r²SCAN predicts that a Zn atom (bonded to 4 O; 3.67 Å from the defect) at interstitial H (charge -1; as a hydroxyl; nearest metals Ga at 2.7 Å, In at 2.8 Å, In at 2.8 Å, Zn at 2.9 Å and In at 2.9 Å) in InGaZnO4 (amorphous) (remark: not checked against measurements; a learned potential made the glass; it may ionize in a larger cell; metals trap two of the electrons, and in HSE06 such forms are almost never as stable as charge +1; without the cell's charged background, about 0.2 eV higher per unit of positive charge; with the core hole its sign may differ) has an initial-state Zn 1s core-level binding energy shift relative to the Zn average in the defect-free film of 0.04 eV and a defect-induced initial-state shift in the Zn 1s binding energy of the same atom of -0.04 eV.
ωB97M-V/SMD//B3LYP-D4 with no outer waters predicts that the aqueous conversion of [In(C3H11N2)(OH)(H2O)4]³⁺ (octahedral, singlet, ligand bound by 1 amine N, protonated at amine N) to [In(C3H10N2)(H2O)4]³⁺ (octahedral, singlet, ligand bound by 2 amine N) (balanced by liquid water; ligand, in any protonation state: 1,3-diaminopropane) (remark: not checked against measurements) has a Gibbs energy change under standard-state conditions at 25 °C of -14.2 kJ mol⁻¹.